Calculated properties

Within DFT (PBEsol), Cr substituting for Ni (site 2 of 2) in alpha-NiMoO4 (space group C2/m) (1 in 4) is found to have a net spin magnetic moment per cell of 8 Bohr magnetons and a maximum local spin moment of 2.241 Bohr magnetons.
Zr substituting for Sc (5-fold site) in Sc3AlO6 (space group C2/m) (1 in 12) was studied in r2SCAN meta-GGA, where its net spin magnetic moment per cell equals 1 Bohr magnetons and its maximum local spin moment equals 0.328 Bohr magnetons.
A silicon-for-vanadium substitution in GdVO4 (space group I41/amd) (sublattice concentration 1/6) was studied in r2SCAN meta-GGA, where its net spin magnetic moment per cell equals 41 Bohr magnetons and its maximum local spin moment equals 6.933 Bohr magnetons.
Within SOGGA, a bismuth-for-tellurium substitution (next to 3 Cd and 1 Zn) in CdZn4Se2Te3 (space group Cm) (sublattice concentration 1/9) (remark: doubtful: the moment doesn't fit the electron count, so bands are partly filled on this k-mesh) is found to have a net spin magnetic moment per cell of 0.598 Bohr magnetons and a maximum local spin moment of 0.133 Bohr magnetons.
Within DFT-LDA, the neutral fluorine self-interstitial in Sr3CaF8 (space group I4/mmm) (supercell size: 48 atoms) is found to have a net spin magnetic moment per cell of 0.997 Bohr magnetons and a maximum local spin moment of 0.390 Bohr magnetons.
Within r²SCAN+D3(BJ)-ATM, a lutetium-for-titanium substitution in alpha-PbO2-type TiO2 (sublattice concentration 1/16) (remark: doubtful: the moment doesn't fit the electron count, so bands are partly filled on this k-mesh) is found to have a net spin magnetic moment per cell of 0.853 Bohr magnetons and a maximum local spin moment of 0.076 Bohr magnetons.
Within r2SCAN meta-GGA, a rhodium-for-zinc substitution in 2H-ZnS (sublattice concentration 1/18) is found to have a net spin magnetic moment per cell of 3 Bohr magnetons and a maximum local spin moment of 1.740 Bohr magnetons.
Within DFT (PBEsol), a zinc-for-aluminum substitution in BaAl2Ti2O8 (space group P-3) (sublattice concentration 1/4) is found to have a net spin magnetic moment per cell of 1 Bohr magnetons and a maximum local spin moment of 0.163 Bohr magnetons.
An antimony-for-magnesium substitution in Mg6TiO8 (space group Fm-3m) (sublattice concentration 1/24) was studied in MS-B86bl (remark: doubtful), where its net spin magnetic moment per cell equals 1 Bohr magnetons.
Within DFT (PBEsol), a neutral vacant manganese site in Mn3WO6 (space group R-3) (supercell size: 40 atoms) (remark: not the ground state) is found to have a net spin magnetic moment per cell of 53 Bohr magnetons and a maximum local spin moment of 4.113 Bohr magnetons.
A nitrogen-for-sulfur substitution (site 5 of 7) in Cd2Zn5S7 (space group R3m) (sublattice concentration 1/21) was studied in DFT (PBEsol) (remark: doubtful: the moment doesn't fit the electron count, so bands are partly filled on this k-mesh), where its net spin magnetic moment per cell equals 0.582 Bohr magnetons and its maximum local spin moment equals 0.087 Bohr magnetons.
Within r2SCAN meta-GGA, a gallium-for-zinc substitution (site 1 of 2) in MgBeZn2Te4 (space group P3m1) (sublattice concentration 1/8) (remark: doubtful: the moment doesn't fit the electron count, so bands are partly filled on this k-mesh) is found to have a net spin magnetic moment per cell of 0.556 Bohr magnetons and a maximum local spin moment of 0.134 Bohr magnetons.
A selenium-for-iodine substitution (site 1 of 3) in CsRb4I5 (space group Immm) (sublattice concentration 1/15) was studied in r2SCAN meta-GGA, where its net spin magnetic moment per cell equals 1 Bohr magnetons.
Within AM05, a rhenium-for-germanium substitution in GeS2 (space group I-42d) (sublattice concentration 1/10) is found to have a net spin magnetic moment per cell of 0.999 Bohr magnetons and a maximum local spin moment of 0.566 Bohr magnetons.
Within DFT (PBEsol), a neutral vacant potassium site (6-fold site) in K4MnBr6 (space group R-3c) (supercell size: 44 atoms) is found to have a net spin magnetic moment per cell of 19 Bohr magnetons and a maximum local spin moment of 4.383 Bohr magnetons.
Within r2SCAN meta-GGA, a silver-for-sodium substitution in juangodoyite Na2CuC2O6 (space group P21/c) (sublattice concentration 1/8) is found to have a net spin magnetic moment per cell of 4 Bohr magnetons and a maximum local spin moment of 0.638 Bohr magnetons.
A neutral vacant gallium site (site 2 of 4) in Ga4Al4N7P (space group Cm) (supercell size: 32 atoms) was studied in DFT (PBEsol) (remark: doubtful: the moment doesn't fit the electron count, so bands are partly filled on this k-mesh), where its net spin magnetic moment per cell equals 1.984 Bohr magnetons and its maximum local spin moment equals 0.441 Bohr magnetons.
Within HSE06 hybrid DFT, a neutral vacant lithium site in LiCuAl2Se4 (space group I-42m) (supercell size: 32 atoms) (remark: doubtful) is found to have a net spin magnetic moment per cell of 1 Bohr magnetons.
Within PBEsol+SOC, Bi substituting for Si in ZrFe2Si (space group Fm-3m) (1 in 8) (remark: doubtful) is found to have a net spin magnetic moment per cell of 0.252 Bohr magnetons and a maximum local spin moment of 0.027 Bohr magnetons.
Within SCAN+rVV10, a tungsten-for-silicon substitution (site 1 of 5) in SiC (space group P3m1) (sublattice concentration 1/20) is found to have a net spin magnetic moment per cell of 1.937 Bohr magnetons and a maximum local spin moment of 1.266 Bohr magnetons.
Within BEEF-vdW, a neutral P interstitial in CsCaP (space group P4/nmm) (48-atom cell) is found to have a net spin magnetic moment per cell of 1 Bohr magnetons and a maximum local spin moment of 0.172 Bohr magnetons.
Within TM, an oxygen-for-fluorine substitution (2-fold site) in Zn2SiF8 (space group C2/m) (sublattice concentration 1/24) is found to have a net spin magnetic moment per cell of 1.001 Bohr magnetons and a maximum local spin moment of 0.692 Bohr magnetons.
Within PBEsol+SOC, a cobalt-for-beryllium substitution in zinc-blende BeS (sublattice concentration 1/27) is found to have a net spin magnetic moment per cell of 2.998 Bohr magnetons, a maximum local spin moment of 2.148 Bohr magnetons and a max. abs. orbital moment on a single atom of 0.139 Bohr magnetons.
A neutral vacant titanium site (site 2 of 2) in Cu2Ti3O8 (space group C2/m) (supercell size: 26 atoms) was studied in GAM (remark: not the ground state; doubtful: the moment doesn't fit the electron count, so bands are partly filled on this k-mesh), where its net spin magnetic moment per cell equals 2.356 Bohr magnetons and its maximum local spin moment equals 0.434 Bohr magnetons.
Within r2SCAN meta-GGA, a vanadium-for-aluminum substitution in chalcopyrite CuAlS2 (sublattice concentration 1/8) is found to have a net spin magnetic moment per cell of 2 Bohr magnetons and a maximum local spin moment of 1.804 Bohr magnetons.
A bismuth-for-polonium substitution in Cs2PoCl2Br4 (space group I4/mmm) (sublattice concentration 1/4) was studied in optB86b-vdW, where its net spin magnetic moment per cell equals 1.002 Bohr magnetons and its maximum local spin moment equals 0.121 Bohr magnetons.
Within SCAN+rVV10, a neutral vacant hafnium site in NaAg3HfS4 (space group P-43m) (supercell size: 36 atoms) (remark: doubtful: the moment doesn't fit the electron count, so bands are partly filled on this k-mesh) is found to have a net spin magnetic moment per cell of 2.446 Bohr magnetons and a maximum local spin moment of 0.249 Bohr magnetons.
Within PBEsol+SOC, a molybdenum-for-magnesium substitution in MgC2 (space group P42/mnm) (sublattice concentration 1/16) is found to have a net spin magnetic moment per cell of 1.997 Bohr magnetons, a maximum local spin moment of 1.451 Bohr magnetons and a max. abs. orbital moment on a single atom of 0.011 Bohr magnetons.
Cd substituting for La (site 2 of 2) in La2W2O9 (space group P-1) (1 in 4) was studied in DFT (PBEsol), where its net spin magnetic moment per cell equals 1 Bohr magnetons and its maximum local spin moment equals 0.386 Bohr magnetons.
Within ωB97X, an arsenic-for-tungsten substitution in monoclinic NiWO4 (with 25% arsenic) (remark: not the ground state) is found to have a net spin magnetic moment per cell of 7 Bohr magnetons and a maximum local spin moment of 1.715 Bohr magnetons.
A silicon-for-oxygen substitution (3-fold site) in lakargiite (CaZrO3) (sublattice concentration 1/24) was studied in r²SCAN+rVV10, where its net spin magnetic moment per cell equals 2 Bohr magnetons and its maximum local spin moment equals 0.763 Bohr magnetons.
A boron-for-carbon substitution in K2NaAg3C6N6 (space group P-31m) (sublattice concentration 1/12) was studied in DFT (PBEsol), where its net spin magnetic moment per cell equals 1 Bohr magnetons and its maximum local spin moment equals 0.095 Bohr magnetons.